Computed values

Compound; Symmetry; System; Theory; Remark; Result
TiTaVSi6; P2, No. 3; -1% isotropic strain within the (100) plane; PBEsol; -; "electronic density of states near the Fermi level (within about 0.2 eV) 0.290 states/eV per atom; energy relative to the unstrained structure 4.206 meV/atom; average in-plane normal stress (+ tensile, − compressive) -4.845 GPa"
VTeSe; P3m1; on the lattice of NiTeSe; PBE+D3(BJ); -; "electronic density of states near the Fermi level (within about 0.2 eV) 0.850 states/eV per atom; Fermi-surface average of v_F 2.361 10⁵ m/s; near-E_F spin polarization 70.83 %; largest on-site spin moment 1.248 Bohr magnetons"
CoVS4; Cmmm, No. 65; -; LDA; -; electronic density of states near the Fermi level (within about 0.2 eV) 0.640 states/eV per atom
AgZrS2; R3m, No. 160; constrained to the LiZrS2 lattice; LDA; -; "electronic density of states near the Fermi level (within about 0.2 eV) 0.347 states/eV per atom; Fermi-surface average of v_F 5.218 10⁵ m/s"
In4N3As; Pmm2, No. 25; under 10 GPa pressure; LDA; -; electronic density of states near the Fermi level (within about 0.2 eV) 0.094 states/eV per atom
TiRuNiIr; P4mm; -; PBEsol; -; "electronic density of states near the Fermi level (within about 0.2 eV) 0.943 states/eV per atom; Fermi-surface average of v_F 2.361 10⁵ m/s"
PdNiSi2; Pmn21, No. 31; -3% isotropic strain within the (100) plane; PBE; -; "electronic density of states near the Fermi level (within about 0.2 eV) 0.242 states/eV per atom; energy relative to the unstrained structure 13.16 meV/atom; average in-plane normal stress (+ tensile, − compressive) -4.859 GPa"
Li4In2GaAs; R-3m, No. 166; -; PBEsol; doubtful; electronic density of states near the Fermi level (within about 0.2 eV) 0.305 states/eV per atom
LiLaVAs2; Pmmm, No. 47; +3.6% isotropic strain within the (100) plane; LDA; -; "electronic density of states near the Fermi level (within about 0.2 eV) 0.695 states/eV per atom; near-E_F spin polarization 30.67 %; largest on-site spin moment 1.516 Bohr magnetons; average in-plane normal stress (+ tensile, − compressive) 3.510 GPa"
Tl3Mg; P63/mmc, No. 194; uniaxial strain ε = -3% along [11-20]; LDA; doubtful; electronic density of states near the Fermi level (within about 0.2 eV) 0.467 states/eV per atom
Hf2Nb2CrN5; I4/mmm; -1.2% biaxial strain in the (001) plane; PBE; -; "electronic density of states near the Fermi level (within about 0.2 eV) 0.410 states/eV per atom; near-E_F spin polarization 15.99 %; largest on-site spin moment 2.180 Bohr magnetons"
Si3CGe2; P3m1, No. 156; -; optB88-vdW; doubtful; electronic density of states near the Fermi level (within about 0.2 eV) 0.118 states/eV per atom
bct elemental tin; I4/mmm, No. 139; uniaxial strain ∥ [100]: -3.6%, transverse dimensions constant; LDA; -; "electronic density of states near the Fermi level (within about 0.2 eV) 0.527 states/eV per atom; Fermi-surface average of v_F 15.46 10⁵ m/s"
TaNbN2; Pmm2; +3% biaxial strain in the (001) plane, other dimensions held; PBE; doubtful; electronic density of states near the Fermi level (within about 0.2 eV) 0.047 states/eV per atom
PtPdGeSi; P21/m, No. 11; -1% isotropic strain within the (100) plane; optB88-vdW; -; "electronic density of states near the Fermi level (within about 0.2 eV) 0.271 states/eV per atom; energy relative to the unstrained structure 1.597 meV/atom; average in-plane normal stress (+ tensile, − compressive) -1.729 GPa"
TiAuAg2; P4/mmm; -; PBEsol; -; "electronic density of states near the Fermi level (within about 0.2 eV) 0.759 states/eV per atom; Fermi-surface average of v_F 2.926 10⁵ m/s; near-E_F spin polarization 26.70 %; largest on-site spin moment 0.589 Bohr magnetons"
layered perovskite Sr2VO4; -; -; revPBE; -; "electronic density of states near the Fermi level (within about 0.2 eV) 0.332 states/eV per atom; near-E_F spin polarization 84.00 %; largest on-site spin moment 0.798 Bohr magnetons"
3R-niobium disulphide; -; -; r²SCAN+rVV10; -; "electronic density of states near the Fermi level (within about 0.2 eV) 0.867 states/eV per atom; Fermi-surface average of v_F 2.303 10⁵ m/s"
ZnGeSb2; R3m, No. 160; -; PBE; -; "electronic density of states near the Fermi level (within about 0.2 eV) 0.233 states/eV per atom; Fermi-surface average of v_F 4.988 10⁵ m/s"
YMn2Sb2; P-3m1, No. 164; under 6 GPa pressure; LDA; -; "electronic density of states near the Fermi level (within about 0.2 eV) 0.694 states/eV per atom; largest on-site spin moment 3.283 Bohr magnetons"
ReSSe; -; ultrathin sheet; LDA; -; "electronic density of states near the Fermi level (within about 0.2 eV) 0.489 states/eV per atom; in-plane ⟨Y_2D⟩ 135.4 N/m"
RhCo; P-6m2; -; WC; -; "electronic density of states near the Fermi level (within about 0.2 eV) 1.059 states/eV per atom; Fermi-surface average of v_F 3.669 10⁵ m/s; near-E_F spin polarization -24.64 %; largest on-site spin moment 2.014 Bohr magnetons"
Li2AgSn2; I41/amd, No. 141; -; PBEsol; -; electronic density of states near the Fermi level (within about 0.2 eV) 0.244 states/eV per atom
Pt2Ni2GeSi3; Pm; +1% uniaxial strain along [100]; PBEsol; -; "electronic density of states near the Fermi level (within about 0.2 eV) 0.255 states/eV per atom; energy relative to the unstrained structure 0.773 meV/atom; tension-positive uniaxial stress 1.980 GPa"